When CHBr3 (P-3) is calculated with r2SCAN+rVV10, the magnetization M is 0.00 μ_B/atom.